Calculated properties

InOS2Y (space group P4/nmm) was studied in OFR2, where its energy of formation equals -2.0 eV/atom.

AgCuSnY (space group F-43m) was studied in rSCAN, where its energy of formation equals -0.3 eV/atom.